Calculated properties

[r²SCAN] NASICON-type AgHf2(PO4)3: splitting of the top two valence bands = 0.00 eV
[r²SCAN+rVV10] monoclinic NaSr2InCl8 (P2/m): splitting of the top two valence bands = 0.04 eV
[r²SCAN] trigonal LaHfSbO6 (P-31c): splitting of the top two valence bands = 0.00 eV
[r²SCAN] monoclinic Bi4ZnO9 (P2/c): splitting of the top two valence bands = 0.00 eV
[r²SCAN] c-Zr3N4 (I-43d): splitting of the top two valence bands = 0.00 eV
[r²SCAN+rVV10] monoclinic Ca2AgBiSe4 (P2/m): splitting of the top two valence bands = 0.10 eV
[r²SCAN] tetragonal TlBa2AcF8 (I-4m2): splitting of the top two valence bands = 1.73 eV
[r²SCAN+rVV10] C7H7N3O3 (Pmn21): splitting of the top two valence bands = 0.00 eV
[r²SCAN] monoclinic FrCuH4 (C2/m): splitting of the top two valence bands = 0.97 eV
[r²SCAN+rVV10] rhombohedral Na3CuSe2 (R-3c): splitting of the top two valence bands = 0.01 eV
[r²SCAN] orthorhombic BaAu2P4 (Fddd): splitting of the top two valence bands = 0.86 eV
[r²SCAN] triclinic AcB2O4Br (P-1): splitting of the top two valence bands = 0.55 eV
[r²SCAN] HfZrPt2Sn2 (Pm): splitting of the top two valence bands = 0.00 eV
[r²SCAN] monoclinic SrB2O4 (strontium metaborate) (P2_1/c): splitting of the top two valence bands = 0.00 eV
[r²SCAN+U] hexagonal Mg2Mo3O8 (P6_3mc): splitting of the top two valence bands = 0.00 eV
[r²SCAN+rVV10] Na2TlNbS4 (Fmm2): splitting of the top two valence bands = 0.24 eV
[r²SCAN+rVV10] trigonal Pr2GeI2 (P-3m1): splitting of the top two valence bands = 0.00 eV
[r²SCAN+rVV10] CsLi2TeCl (I4mm): splitting of the top two valence bands = 0.12 eV
[r²SCAN] tetragonal Na3Mg2H7 (I4/mmm): splitting of the top two valence bands = 0.01 eV
[r²SCAN] tetragonal MgZn2MoN4 (I-42m): splitting of the top two valence bands = 0.00 eV
[r²SCAN] enargite-type copper selenophosphate: splitting of the top two valence bands = 0.01 eV
[r²SCAN] hexagonal K3YSi2O7 (P6_3/mmc): splitting of the top two valence bands = 0.00 eV
[r²SCAN+rVV10] KC2N2I (C2/m): splitting of the top two valence bands = 0.10 eV
[r²SCAN+rVV10] C10H9N3 (P-1): splitting of the top two valence bands = 0.25 eV